DFT results

r2SCAN predicts that Ba4Mn2TaSbO11F (space group I4mm) has a site magnetic moment (max.) of 3.85 μB, a magnetisation μ0M of 0.01 T, an abs((N_↑ − N_↓)/(N_↑ + N_↓)) at EF of 25 % and a ferromagnetic stabilization energy relative to the lowest competing magnetic order of -22 meV per magnetic atom. PBEsol predicts that orthorhombic CaLaCo₂Ru₂ (space group Imm2, #44) has a site magnetic moment (max.) of 1.02 μB, a magnetisation μ0M of 0.00 T, an abs((N_↑ − N_↓)/(N_↑ + N_↓)) at EF of 0.00 % and a ferromagnetic stabilization energy relative to the lowest competing magnetic order of -10 meV per magnetic atom. r²SCAN+U gives orthorhombic MnTeO₃ (manganese tellurite) (space group Pnma, #62) a site magnetic moment (max.) of 4.26 μB, a magnetisation μ0M of 0.00 T and a ferromagnetic stabilization energy relative to the lowest competing magnetic order of -18 meV per magnetic atom. r²SCAN+rVV10 gives VSCl (space group Cc) a site magnetic moment (max.) of 1.72 μB, a magnetisation μ0M of 0.39 T and a ferromagnetic stabilization energy relative to the lowest competing magnetic order of 2 meV per magnetic atom.